ordered PtS0.5Se1.5 (P21/m), -0.5% uniaxial strain along [001] by PBE+D3(BJ) -> longest distance from Pt to its first shell of neighbours 2.527 Å, mean transverse strain 0.205 %